Calculated properties

Formula; Symmetry; Theory; Formation energy from the elements [eV per atom]
monoclinic NaP3O8; C2/m; r2SCAN; -2.20
RbBa2P5O15; Pc; r2SCAN; -2.67
trigonal BiAlTeO6; P-31c; r2SCAN; -1.83
trigonal TiCr3Al2C2; P3m1; r2SCAN; -0.28
tetragonal Pd5AuP; P4/mmm; r2SCAN; -0.33
orthorhombic CdC10N2H8I2; Cmmm; r2SCAN+rVV10; -0.09
cubic Ni2TiAl; Fm-3m; r2SCAN; -0.64
orthorhombic V3NiRh4; Pmma; r2SCAN; -0.36